Simulation summary

a Ga dangling bond (backed by three As) with added H near the interface of HfO2 on GaAs(110), 0.9 Å into the GaAs from interface 1, the upper (110) face of GaAs against HfO2 | DFT-HSE06 (remark: one site in one model; a lower structure may be missing; not checked against measurements) | binding energy (positive if bound) relative to interstitial H 6.4 Å into the GaAs (Fermi level at the VBM of GaAs): 0.62 eV | binding energy (positive if bound) relative to interstitial H 6.4 Å into the GaAs (Fermi level at mid-gap of GaAs): 1.87 eV | binding energy (positive if bound) relative to interstitial H 6.4 Å into the GaAs (Fermi level at the CBM of GaAs): 1.72 eV